DFT results

| compound | symmetry | theory | orientationally averaged electronic relative permittivity εr,∞ | directionally averaged long-wavelength refractive index |
|---|---|---|---|---|
| ordered Mg0.5Zn0.25Cd0.25Te | Pm, no. 6 | PBEsol | 6.985 | 2.643 |